DFT results

Hf$_4$CB$_3$ (space group P4/mmm) by r2SCAN → resistivity at 300 K 10.1 μΩ cm